Simulation summary

compound, space group, system, method, theoretical energy gap [eV]
monoclinic BaBiO3, C2/m, -3% uniaxial strain along [001], DFT (PBEsol), 0.0